First-principles data

* fcc PuH2, neutral carbon interstitial, 24-atom host supercell, H-rich regime: LDA (remark: not the ground state; doubtful: it includes the strain energy of another functional's geometry) E_f -0.13 eV